{"formula": "Ge1 Se1 Sn1 Te1", "sg": "Cm, #8", "xc": "HSE03", "calculated band gap [eV]": 0.47}
{"formula": "Sn3GeO8", "sg": "P-4m2", "case": "+2% biaxial strain in the (110) plane", "xc": "PET-OMat-S+D3(BJ) (machine-learned potential)", "volume [Å³/atom]": 13.4}
{"formula": "Ba2CdC3N6", "sg": "C2/m", "xc": "DFT (LDA)", "remark": "doubtful: it includes the strain energy of another functional's geometry", "energy of mixing from CdCN2 and BaCN2 in the R-3m structure [meV/atom]": 22.12}
{"formula": "Ba1 Cd1 Ga1 Pt2", "sg": "I-4m2, #119", "xc": "HSEsol", "remark": "without LO-TO splitting", "top optical phonon [cm-1]": 168}
{"formula": "Al4 As2 N1 P1", "sg": "I-4, #82", "xc": "DFT (PBEsol)", "elastic Debye temperature [K]": 481.6}
{"formula": "MgLa2Y", "sg": "P4mm", "case": "+1.6% biaxial strain in the (001) plane", "xc": "DFT (PBEsol)", "density of states within about 0.2 eV of the Fermi level [states/eV per atom]": 1.266, "mean Fermi velocity [10⁵ m/s]": 2.830, "energy relative to the unstrained cell [meV/atom]": 1.213, "mean in-plane stress, positive in tension [GPa]": 0.445}
{"formula": "Ag1 Pd2 Zr1", "sg": "I4/mmm, #139", "xc": "DFT (r2SCAN)", "resistivity times mean free path, ρλ (in the basal plane) [10⁻¹⁶ Ω m²]": 14.29, "resistivity times mean free path, ρλ (along c) [10⁻¹⁶ Ω m²]": 15.16}
{"formula": "Cd1 Cu2 S4 Ti1", "sg": "I-42m, #121", "xc": "DFT (r2SCAN)", "mean electron mass [m_e]": 0.86}